Calculated properties

Crystal; Symmetry; Functional; Result
CsMg(NH)(NH2); Pnma, no. 62; r²SCAN; CBM effective mass 0.39 m₀
Ac2FeInO6; C2/m, no. 12; r2SCAN+U; "V_zz(Ac) -23.5 ×10²¹ V/m²; actinium electric field gradient (EFG) asymmetry parameter 0.83"
BiTaO4; C2/c; r2SCAN shifted to the HSE06 gap with spin–orbit coupling; "static refractive index n(0) 2.23; ε_inf 4.99; n(589 nm) 2.34; long-wavelength birefringence 0.356; birefringence at 589 nm 0.412; Abbe number 15"
Rb2K2HgBi2; R-3m; r2SCAN+rVV10; "V_zz(Rb) 5.27 ×10²¹ V/m²; rubidium electric field gradient (EFG) asymmetry parameter 0.00; Rb quadrupolar coupling constant C_Q (absolute value) 17.0 MHz; Rb NQR frequency ν_NQR (highest line) 8.50 MHz; V_zz(K) 0.88 ×10²¹ V/m²; potassium electric field gradient (EFG) asymmetry parameter 0.00"
Nb4FeGe; P4/mcc, no. 124; r²SCAN; "V_zz(Nb) 4.15 ×10²¹ V/m²; niobium electric field gradient (EFG) asymmetry parameter 0.50; Nb quadrupolar coupling constant C_Q (absolute value) 32.1 MHz; Nb NQR frequency ν_NQR (highest line) 5.24 MHz; V_zz(Fe) 2.12 ×10²¹ V/m²; iron electric field gradient (EFG) asymmetry parameter 0.20"
C24H24FeN6O2S2; P-1, no. 2; r2SCAN+rVV10; density ρ 1.59 g/cm3
SrYMgIn; P4mm, no. 99; r²SCAN; "In quadrupolar coupling constant C_Q (absolute value) 130 MHz; In NQR frequency ν_NQR (highest line) 21.6 MHz"
V3OF11; Pc, no. 7; r2SCAN+U+rVV10; "V–O nearest-neighbor distance 1.61 Å; V–F nearest-neighbor distance 1.73 Å"